- La2RuB10 (Pbam, no. 55): r2SCAN interband ε2 (3 eV) 11, interband ε2 (5 eV) 7.9
- Y2IrPd3Ge4 (P4mm): r2SCAN interband ε2 (3 eV) 8.2, interband ε2 (5 eV) 7.1
- Hf2RhAu (C2/m, no. 12): r2SCAN interband ε2 (3 eV) 13, interband ε2 (5 eV) 12
- YMg4Pd (Pmma, no. 51): r2SCAN interband ε2 (0.5 eV) 82, interband ε2 (0.75 eV) 57, interband ε2 (1 eV) 37, interband ε2 (1.25 eV) 30, interband ε2 (1.5 eV) 26, interband ε2 (2 eV) 18
- La2YO3 (P-3m1): r2SCAN interband ε2 (3 eV) 2.1, interband ε2 (5 eV) 1.1
- Sc2NiAg (P4/mmm, no. 123): r2SCAN interband ε2 (0.5 eV) 29, interband ε2 (0.75 eV) 18, interband ε2 (1 eV) 14, interband ε2 (1.25 eV) 8.4, interband ε2 (1.5 eV) 7.5, interband ε2 (2 eV) 6.4
- Sr2AuIn2 (C2/m, no. 12): r2SCAN interband ε2 (3 eV) 9.9, interband ε2 (5 eV) 4.7
- CaIrPtAl2 (P4/nmm, no. 129): r2SCAN interband ε2 (0.5 eV) 50, interband ε2 (0.75 eV) 42, interband ε2 (1 eV) 29, interband ε2 (1.25 eV) 22, interband ε2 (1.5 eV) 20, interband ε2 (2 eV) 21
- Mg2CuGe (P21/m, no. 11): r2SCAN interband ε2 (3 eV) 21, interband ε2 (5 eV) 5.0
- SrPd3In3 (P63/m, no. 176): r2SCAN interband ε2 (0.5 eV) 91, interband ε2 (0.75 eV) 56, interband ε2 (1 eV) 52, interband ε2 (1.25 eV) 41, interband ε2 (1.5 eV) 23, interband ε2 (2 eV) 15
- CaIn2Sb (I-4m2): r²SCAN+rVV10 interband ε2 (3 eV) 13, interband ε2 (5 eV) 4.8
- Nb3V2Mo3 (Immm, no. 71): r2SCAN interband ε2 (0.5 eV) 103, interband ε2 (0.75 eV) 65, interband ε2 (1 eV) 50, interband ε2 (1.25 eV) 39, interband ε2 (1.5 eV) 33, interband ε2 (2 eV) 27
- Ca4Cu3Al (Pmm2, no. 25): r2SCAN interband ε2 (0.5 eV) 83, interband ε2 (0.75 eV) 41, interband ε2 (1 eV) 24, interband ε2 (1.25 eV) 16, interband ε2 (1.5 eV) 13, interband ε2 (2 eV) 8.3
- Ba3In2SnBi6 (P-3m1, no. 164): r²SCAN+rVV10 interband ε2 (0.5 eV) 40, interband ε2 (0.75 eV) 34, interband ε2 (1 eV) 33, interband ε2 (1.25 eV) 30, interband ε2 (1.5 eV) 27, interband ε2 (2 eV) 19
- Sr3Ni6Si2P4 (Immm, no. 71): r2SCAN interband ε2 (0.5 eV) 67, interband ε2 (0.75 eV) 34, interband ε2 (1 eV) 27, interband ε2 (1.25 eV) 21, interband ε2 (1.5 eV) 15, interband ε2 (2 eV) 9.1
- Dy2Ni2In (Cmmm): r2SCAN interband ε2 (3 eV) 12, interband ε2 (5 eV) 7.1